Within r²SCAN+rVV10, a 6-layer stack of WSe2 in AbA BcB CaC BcB AbA BcB stacking (sites lettered from the bottom, anions in capitals) is found to have an interlayer gap d between layers 1 and 2 from the bottom, measured between facing atomic planes of 3.267 Å, an interlayer gap d between layers 2 and 3 from the bottom, measured between facing atomic planes of 3.266 Å, an interlayer gap d between layers 3 and 4 from the bottom, measured between facing atomic planes of 3.267 Å, an interlayer gap d between layers 4 and 5 from the bottom, measured between facing atomic planes of 3.268 Å and an interlayer gap d between layers 5 and 6 from the bottom, measured between facing atomic planes of 3.271 Å.